First-principles data

At the r2SCAN+U level, Ba3CrTi2O9 (No. 12) shows a ⟨q_Bader⟩(Ba) of 1.57 e, a ⟨q_Bader⟩(Cr) of 2.07 e, a ⟨q_Bader⟩(Ti) of 2.35 e and a ⟨q_Bader⟩(O) of -1.28 e. According to DFT-r2SCAN, Sr2AgIn3 (No. 8) has a ⟨q_Bader⟩(Sr) of 1.35 e, a ⟨q_Bader⟩(Ag) of -0.83 e and a ⟨q_Bader⟩(In) of -0.62 e. At the r2SCAN+rVV10 level, C10H8N6Se2Zn (No. 15) shows a ⟨q_Bader⟩(Zn) of 1.32 e, a ⟨q_Bader⟩(C) of 0.37 e, a ⟨q_Bader⟩(N) of -0.99 e, a ⟨q_Bader⟩(H) of 0.12 e and a ⟨q_Bader⟩(Se) of 0.01 e. According to r2SCAN+rVV10, Rb2ReI2Br4 (No. 87) has a ⟨q_Bader⟩(Rb) of 0.86 e, a ⟨q_Bader⟩(Re) of 1.34 e, a ⟨q_Bader⟩(I) of -0.44 e and a ⟨q_Bader⟩(Br) of -0.54 e. According to r2SCAN+rVV10, CsLiNpSe3 (Cmcm) has a ⟨q_Bader⟩(Cs) of 0.80 e, a ⟨q_Bader⟩(Li) of 0.87 e, a ⟨q_Bader⟩(Np) of 1.91 e and a ⟨q_Bader⟩(Se) of -1.19 e. At the DFT-r2SCAN level, Ag4Au5Al (No. 123) shows a ⟨q_Bader⟩(Ag) of 0.21 e, a ⟨q_Bader⟩(Au) of -0.57 e and a ⟨q_Bader⟩(Al) of 2.01 e. According to r2SCAN+rVV10, Bi4As2S3 (No. 164) has a ⟨q_Bader⟩(Bi) of 1.05 e, a ⟨q_Bader⟩(As) of -0.83 e and a ⟨q_Bader⟩(S) of -0.84 e. According to DFT-r2SCAN, Ti3Mn2Ru (No. 123) has a ⟨q_Bader⟩(Ti) of 1.21 e, a ⟨q_Bader⟩(Mn) of -1.03 e and a ⟨q_Bader⟩(Ru) of -1.56 e.